At the r2SCAN+SOC level, Ba2CuPd3Zn4 in C222 (remark: doubtful: it includes the strain energy of another functional's geometry) shows a formation enthalpy of -0.41 eV per atom.

At the r2SCAN+rVV10 level, monoclinic CoTeCl in C2/m, #12 shows a formation enthalpy of -0.52 eV per atom.